Compound & Space group & System & Functional & Remark & Result \\
\hline
aqueous cleavage of the Si-C bond of SiF-CH2 at a corner of the cage Si4(CH2)6, whose other corners bear H (a cluster model of SiC) by acid hydrolysis with H3O⁺ & - & 3 further explicit waters, etchant at 1 mol/L, direct path with no adduct & r2SCAN-D4/SMD//B3LYP-D4 & this method missed its lab check; probably too high, as the hydronium must stay beside the bond & Gibbs free energy of the reactant complex relative to the separated reactants at 25 °C 33.7 kJ mol⁻¹; Gibbs energy of the transition state relative to the separated reactants (Si-O forms, Si-C breaks and 4 H transfers, 25 °C) 180.3 kJ/mol; ΔGPC relative to isolated reactants (T = 25 °C) -35.8 kJ mol⁻¹ \\
amorphous InZnO_x (In/Zn = 1/5) & - & O atom (neighbours Zn at 1.97 Å (which has 4 O), Zn at 1.98 Å (5 O), Zn at 2.07 Å (4 O), In at 2.16 Å (5 O); 2.86 Å from the defect) at an O vacancy (charge +2; the missing O was bonded to 2 In and 2 Zn; nearest metals In at 1.8 Å, Zn at 2.2 Å, Zn at 2.5 Å, In at 2.9 Å and Zn at 3.2 Å) & HSE06 on r2SCAN geometries & such values missed their lab check; a learned potential made the glass & ¹⁷O quadrupole coupling C_Q (eQV_zz/h) -3.65 MHz; quadrupolar asymmetry parameter ηQ 0.31 \\
the reaction Ru(dmbd)(CO)3* → Ru(CO)3* + dmbd* on Ru(0001) & - & dmbd: 2,3-dimethylbutadiene & harmonic transition-state theory on r2SCAN+rVV10//rev-vdW-DF2 & the same calculation in rev-vdW-DF2 missed its lab check on barriers; the path may rise further; only an estimate, as no saddle converged & log10 of the reverse reaction rate per site in s⁻¹ at unit coverages and 300 °C -4.5; log10 γ at 300 °C, γ = reaction probability per gas-surface collision 0.0 \\
gas-phase dissociative electron attachment e⁻ + NEtMe2 → NMe2⁻ + C2H5 & - & parent molecule: ethyldimethylamine & r2SCAN-D4//ωB97X-D3(BJ) & not checked against measurements & minimum energy thermochemically required for the reaction at 0 K 2.45 eV \\
amorphous SiO2 of low density & - & one Kr atom, at one cell's bottleneck, in a ring of 9 Si and 9 O atoms, centred 2.76 Å from the nearest atom of the undisturbed glass, closest contact Kr to O 2.98 Å & transition-state theory on r2SCAN+rVV10 & not checked against measurements; the glass is a bond-switching model; may hold only below about 10^5 Pa; uncertain by an order of magnitude or more; a real film may be far more permeable & log10 P at 25 °C for that cell (dilute-gas permeability P in mol/(m·s·Pa)) -15.4 \\
gaseous Ni(OH)(acac)⁻ & - & anion of: (acetylacetonato)(hydroxo)nickel & ωB97M-V//ωB97X-D3(BJ) & - & multiplicity of the electronic ground state 2 \\
amorphous InZnO_x (In/Zn = 1/3) & - & Zn atom (bonded to 4 O at 1.96 to 2.17 Å), defect-free, quenched sample 1 & LAK on r2SCAN geometries & such values missed their lab check; a learned potential made the glass & ⁶⁷Zn quadrupolar coupling constant C_Q 46.2 MHz \\
the aqueous cleavage of the Si-C bond of Si(OH)3-C(SiH3)3 (a cluster model of SiC or SiCO) by HF & - & 3 further explicit waters, etchant at 1 mol/L, associative path & LC-ωPBE-D3(BJ)/SMD//B3LYP-D4 & this method missed its lab check; no saddle was found, so a constrained structure stands in for it & Gibbs energy of the second transition state relative to the separated reactants (Si-C breaks, 25 °C) 122.1 kJ/mol \\
a-InGaZnO₄ at a low density of 5.53 g/cm³ & - & O atom (bonded to 2 In and 2 Ga; 2.81 Å from the defect) at an O vacancy (charge 0; the missing O was bonded to 3 In and 1 Ga; nearest metals In at 1.7 Å, Ga at 1.8 Å, In at 2.4 Å, In at 2.6 Å and Zn at 3.3 Å) & r2SCAN & such values missed their lab check; a learned potential made the glass & ¹⁷O quadrupole coupling C_Q (eQV_zz/h) 3.21 MHz; quadrupolar asymmetry parameter ηQ 0.81 \\
molybdenum & No. 229 & freestanding 0.18-nm-thick (111)-oriented thin film, 2 atomic layers & PBEsol on rescaled r2SCAN geometries & this method missed its lab check on elements' work functions; counted from a Fermi level inside its gap & work function 4.47 eV \\
Ruddlesden-Popper Ba3Hf2O7 & - & (001) film at 0% biaxial strain, space group I4/mmm & LDA & not checked against measurements & elastic strain energy relative to the stress-free state 0.0 meV per formula unit; mean in-plane stress (positive for tension) 0.0 GPa \\
gas-phase reaction GeCl3(acac) → GeCl2(acac) + Cl & - & acac: acetylacetonato & ωB97M-V//PBE0-D3(BJ) & - & bond dissociation energy at 298 K (as an enthalpy) 335.4 kJ mol⁻¹; Gibbs free energy of reaction at 298 K and 1 bar 293 kJ mol⁻¹; Gibbs free energy of reaction at 500 K and 1 bar 265 kJ mol⁻¹; Gibbs free energy of reaction at 700 K and 1 bar 237 kJ mol⁻¹ \\
baddeleyite-type hafnium(IV) oxide & - & Bi at the Hf position (Bi(Hf)), in its lowest form at each charge & HSE06 & not checked against measurements & change in defect formation energy at -1.5% volumetric strain under hydrostatic deformation, charge state +1, Fermi level at the VBM 41 meV; change in defect formation energy at +1.5% volumetric strain under hydrostatic deformation, charge state +1, Fermi level at the VBM -66 meV; strain-induced shift in formation energy under -2% in-plane biaxial strain on (001), q = +1, EF = E_VBM -52 meV; strain-induced shift in formation energy under +2% in-plane biaxial strain on (001), q = +1, EF = E_VBM -39 meV; ΔEf (q = +1, EF = E_VBM) at -1% strain under uniaxial stress along [100] -24 meV; ΔEf (q = +1, EF = E_VBM) at +1% strain under uniaxial stress along [100] 19 meV \\
N at the coincidence interface of Mo(110) with Ti(0001) & - & one solute atom per 1.05 nm², matched at 15:14 surface cells, rotated by 0.4°, Ti strained by 1.4% and -0.6% & PBEsol & the same calculation in r2SCAN missed its lab check; an idealized interface, with no sites tried inside the Ti; the partner has distorted & Rice-Wang ΔW_sep per solute, solute retained on the cleaved Mo surface (< 0 embrittling) 1.39 eV \\
solid Mo(C5H5)(CF3)(CO)3 (CF3 has SMILES F[C-](F)F) & - & molecular crystal, space group P1, 1 formula unit per primitive cell & r2SCAN+rVV10//rev-vdW-DF2 & the same calculation in rev-vdW-DF2 missed its lab check on differences between like compounds; melting and decomposition are ignored & decadic logarithm of the saturation pressure p_sat in Pa at 25 °C -1.7; decadic logarithm of the saturation pressure p_sat in Pa at 75 °C 0.7; decadic logarithm of the saturation pressure p_sat in Pa at 125 °C 2.6; solid–vapour equilibrium temperature at 1 Torr 384 K \\
silicon–chlorine bond scission in SiCl₃-Cl on reaction with HF₂⁻ under aqueous conditions & - & 3 further explicit waters, etchant at 1 mol/L, associative path & DLPNO-CCSD(T)/CBS//B3LYP-D4 plus ωB97M-V/SMD solvation & this method missed its lab check & largest free energy barrier at 25 °C measured from the reactants or any preceding minimum 45.7 kJ mol⁻¹; log10 of the pseudo-first-order Eyring rate constant per bond in s⁻¹ at 25 °C and 1 mol/L etchant 4.8 \\
Pb at the fcc Al Σ9 (221)[11̄0] symmetric tilt GB & - & substituting for Al 0.6 Å from the boundary plane, one solute atom per 0.96 nm² & r2SCAN & this method missed its lab check & solute segregation energy, referenced to a substitutional site in bulk Al (negative values favour segregation) -0.66 eV \\
L12 Al3Sc & Pm-3m & Rh on Al's site & RPBE & not checked against measurements & lowest eigenvalue of the elastic dipole tensor (positive for lattice expansion) -3.0 eV; intermediate principal elastic dipole component (sign convention: positive = expansive) -0.8 eV; highest principal component of the elastic dipole tensor, P_max (positive for expansion of the host) -0.8 eV \\
electron-impact cracking of WSCl₂ gas to WSCl⁺ + Cl + 2e⁻ & - & - & CCSD(T)//ωB97X-D3(BJ) & not checked against measurements; a ground state's spin is unsure & minimum energy thermochemically required for the reaction at 0 K 12.73 eV \\
W (110), bare & - & H2 adsorbed on a full inhibitor layer of trimethoxy(propyl)silane (bound by Si(nPr)(OMe)3 → SiC5H13O2* + CH2O* + ½ H2; 2.0 per nm²), 1.48 nm² cell & r2SCAN+rVV10 & this method missed its lab check on layers' densities and losses; the reference surface relaxed to a lower form & adsorption energy of the intact molecule, negative when bound -0.05 eV \\
reorganized amorphous Al₂O₃ surface with OH termination after HCl adsorption to a coverage of 3.6 nm⁻² & - & 1.11 nm² cell & RPBE//r2SCAN+rVV10 & a rebuilt layer, which a real surface needn't reach; one patch of a glass that a learned potential made & vacuum-level shift ΔE_vac from the unmodified surface, with the slab-interior potential as reference 1.91 eV \\
platinum dialuminide & No. 225 & O at an interstitial site (Oᵢ) & RPBE + defect scattering theory & not checked against measurements & specific residual resistivity (dilute limit) 9.49 μΩ cm per at.% \\
4H-SiC (P63mc) doped with bismuth to 1.0×10²¹ cm⁻³ (2.08% of the carbon sites) & - & periodic array of neutral dopants, site beside 4 Si (hexagonal), at the undoped r2SCAN lattice, site symmetry 3m, no spin-orbit coupling & r2SCAN & the same calculation in HSE06 missed its lab check; another form is close in energy, and other methods may prefer it & electron optical mass (pristine host, rigid-band model, same carrier concentration) 0.430 m₀; unscreened plasma energy of the undoped host in the rigid-band approximation at the same electron concentration 1.80 eV \\
Si/Ti-terminated Ti₅Si₃(0001) with one Ti atom 3.8 Å below the surface replaced by B & - & B relaxes off the site & BEEF-vdW on rescaled rev-vdW-DF2 geometries & the same calculation in rev-vdW-DF2 missed its lab check on pure metals & substitutional impurity formation energy (μ_B set by gaseous BH₃ minus 3/2 H₂, μ_Ti by bulk solid Ti) 2.09 eV \\